First-principles data

tetragonal AuAsO4 (space group #82) / optB88-vdW / hole eff. mass (directional harmonic avg.): 3.468 m_0